Computed values

OsAl (Pm-3m, cubic) by r²SCAN (remark: not checked against measurements) => ballistic conductance per area (across the (001) plane) 1.26 ×10¹⁵ S/m², ballistic conductance per area (across the (110) plane) 1.36 ×10¹⁵ S/m², ballistic conductance per area (across the (111) plane) 1.38 ×10¹⁵ S/m², ballistic conductance per area (mean over all planes) 1.34 ×10¹⁵ S/m²
amorphous In-Ga-Zn oxide (In:Ga:Zn = 2:2:1), O atom (bonded to 2 In, 1 Ga and 1 Zn at 1.90 to 2.36 Å), defect-free, quenched sample 3 by HSE06 on r²SCAN geometries (remark: such values missed their lab check; a learned potential made the glass) => quadrupole coupling C_Q of ¹⁷O -1.79 MHz
protonolysis reaction MoF6(g) + HI(g) → MoF5I(g) + HF(g) by PBE0-D3(BJ)//ωB97X-D3(BJ) (remark: the same calculation in ωB97M-V missed its lab check on activation energies) => activation enthalpy at 298 K (from separated reactants, singlet path) 93.2 kJ/mol
SiHCl3 on the (0001) surface of cobalt by optB88-vdW//rev-vdW-DF2 (remark: the same calculation in rev-vdW-DF2 missed its lab check; some starts fell apart, so it may be short-lived) => adsorption energy (negative if bound) -0.53 eV, formation energy (against HCl(g), SiH4(g) and H2(g)) -3.03 eV